Calculated properties

| Compound | Symmetry | Theory | Result |
|---|---|---|---|
| Cr₂SrO₄ | Pnma, no. 62 | r2SCAN+U | magnetic moment 0.00 μ_B/atom |
| In2Al | C2/c | DFT (r2SCAN) | compression modulus 50 GPa |
| CrRb₂F₆ | Fm3̄m, no. 225 | r2SCAN+U | energy above the convex hull 8 meV atom⁻¹; volumetric mass density 3.66 g/cm³ |
| C₁₀H₂₄Br₆Ga₂P₂ | P1̄, no. 2 | r2SCAN+rVV10 shifted to the HSE06 gap | refractive index at 589 nm in a direction 17° from the b axis 1.74; RI at 589 nm (vibration direction 33° from a) 1.79; n (λ = 589 nm, E at 23° to c) 1.80 |
| Ag3TaTe2Se2 | Cmm2 | hybrid DFT (HSE06) | calculated bandgap 1.97 eV |
| Al₃Cu₃Ti₂ | Pmmm, no. 47 | DFT (r2SCAN) | Im ε_inter at ħω = 0.5 eV 77; Im ε_inter at ħω = 0.75 eV 44; Im ε_inter at ħω = 1 eV 32; Im ε_inter at ħω = 1.25 eV 21; Im ε_inter at ħω = 1.5 eV 17; Im ε_inter at ħω = 2 eV 13 |
| Ni₁₇O₃₂As₆ | P2/m, no. 10 | hybrid DFT (HSE06) | max abs(m) in Ni atomic spheres 1.70 μ_B |
| scacchite (manganese(II) chloride) | - | r2SCAN+U+rVV10 | average Bader volume of Mn 11.2 Å³; average Bader volume of Cl 28.6 Å³ |
| C₁₅H₁₂F₂N₄O | P1̄, no. 2 | r2SCAN+rVV10 shifted to the HSE06 gap | lowest photon energy with direct absorption coefficient α_dir ≥ 1 μm⁻¹ 3.53 eV; calculated optical absorption onset relative to Eg 0.04 eV; lowest photon energy with direct absorption coefficient α_dir ≥ 10 μm⁻¹ 3.54 eV; α_dir(589 nm) 0.00 per μm; ideal solar cell efficiency for a 0.5 μm thick absorber with direct absorption only 1.2 % |
| NpNaTe₂O₈ | P1̄, no. 2 | DFT (r2SCAN) | average Bader volume of Na 9.1 Å³; average Bader volume of Np 13.7 Å³; average Bader volume of Te 18.1 Å³; average Bader volume of O 16.1 Å³ |
| GaAuSc₂ | P4/mmm, no. 123 | DFT (r2SCAN) | number of electrons in occupied 4p states per Ga atom 2.6; occupied Ga 4p band center relative to the Fermi level -2.51 eV |
| PtFeTi₂ | P4/mmm, no. 123 | DFT (r2SCAN) | wavelength of the reflectance dip 490 nm; reflectance at the dip 46 % |
| C₁₀H₁₀N₂O₂S | Cc, no. 9 | r2SCAN+rVV10 | enthalpy of formation -0.18 eV/atom |
| K3PaTe8 | I-42m | r2SCAN+rVV10 | average Bader volume of K 23.9 Å³; average Bader volume of Pa 21.4 Å³; average Bader volume of Te 47.1 Å³ |
| CaIr6Si4 | P-6m2 | DFT (r2SCAN) | reflectance (λ = 450 nm) 46 %; reflectance (λ = 550 nm) 48 %; reflectance (λ = 633 nm) 54 %; reflectance (λ = 650 nm) 52 % |
| GaCuSr₂ | P2₁/m, no. 11 | DFT (r2SCAN) | volume per atom 29.6 Å³/atom |
| GaFe₆Ti | Cmmm, no. 65 | DFT (r2SCAN) | Im ε_inter at ħω = 0.5 eV 71; Im ε_inter at ħω = 0.75 eV 66; Im ε_inter at ħω = 1 eV 46; Im ε_inter at ħω = 1.25 eV 29; Im ε_inter at ħω = 1.5 eV 23; Im ε_inter at ħω = 2 eV 19 |
| SrLiRb₂Br₅ | Cmc2₁, no. 36 | r2SCAN+rVV10 | energy above the convex hull 17 meV atom⁻¹; E_coh 3.48 eV/atom; volumetric mass density 3.66 g/cm³ |
| Sc₆O₂N | R3̄, no. 148 | DFT (r2SCAN) | G-modulus 69.9 GPa; Young's modulus 173 GPa; Poisson ratio 0.23; volumetric mass density 3.68 g/cm³; inverse volume compressibility 108 GPa; A^U 0.19 |
| ferroelectric tin thiohypodiphosphate | - | DFT (r2SCAN) | elastic constant C44 13.0 GPa; elastic constant C55 11.9 GPa; elastic constant C66 10.6 GPa; elastic constant C15 2.5 GPa; elastic constant C25 1.6 GPa; elastic constant C35 6.0 GPa |
| Ir₂LaO₆ | P3̄1m, no. 162 | DFT (r2SCAN) | electric field gradient (EFG) Vzz at lanthanum nuclei -6.88 ×10²¹ V/m²; quadrupole asymmetry parameter for lanthanum 0.00; size of the La NMR quadrupolar coupling CQ 34.3 MHz; highest La NQR frequency 7.34 MHz; electric field gradient (EFG) Vzz at oxygen nuclei -6.31 ×10²¹ V/m²; quadrupole asymmetry parameter for oxygen 0.88 |
| MnBiTlF₆ | P3̄1c, no. 163 | r2SCAN+U | electron effective mass m* 2.70 mₑ |
| Mg3Pd2Hg3 | P-62m | DFT (r2SCAN) | bare plasma frequency ωpl 5.70 eV; Fermi-surface rms average of vF 9.95 ×10⁵ m/s; product of resistivity and mean free path 16.3 ×10⁻¹⁶ Ω m²; lowest free-carrier plasma energy 5.63 eV; largest principal plasma frequency 5.73 eV; electrical resistivity times electron mean free path (ρ·λ) for transport along the best axis 15.2 ×10⁻¹⁶ Ω m² |
| MnRb₄Br₆ | R3̄c, no. 167 | r2SCAN+U+rVV10 | effective mass of conduction electrons within the a–b plane 0.40 mₑ; electron mass parallel to the c-axis 0.37 mₑ |